| Compound | Case | Functional | Remark | Hf 4f7/2 core-level shift with respect to the substrate line [eV] |
|---|---|---|---|---|
| bare non-crystalline HfO2 | surface Hf atom (bonded to 5 O, and to O of the adsorbate; 2.0 Å below the adsorbate-free surface's top heavy atom) beside intact adsorbed EtOH, areal coverage of 0.84 per square nanometer | HSE06 ΔSCF on r²SCAN+rVV10 geometries | its lab check passed, but had no case like this; one small patch, and a learned potential made the glass; at best metastable, as a reacted form is lower; less sure for a transition metal in a compound | 0.12 |